First-principles data

[PBEsol] In2HfTi2Mo4S14 (P312, No. 149): V/N = 22.8 Å^3/atom
[r2SCAN] CaTiRhAgBi3 (P4/nmm): V/N = 25.2 Å^3/atom
[r2SCAN] ScFe6Ga6 (Immm, No. 71): bulk modulus = 131 GPa
[r2SCAN] Mg7B (P-3m1, No. 164): V/N = 20.0 Å^3/atom
[r2SCAN+rVV10] CuRuO5 (P21212, No. 18): V/N = 11.0 Å^3/atom
[r2SCAN+U+rVV10] Bi2Co2O5 (I-4): magnetization M = 0.00 Bohr magnetons per atom
[r2SCAN] WAlSi2 (P42/mnm): V/N = 17.6 Å^3/atom
[r2SCAN] Cr2GaGe (Pmm2, No. 25): largest site-resolved magnetic moment = 3.40 Bohr magnetons, magnetic polarization J = 0.01 T, Fermi-level spin polarization magnitude = 17 %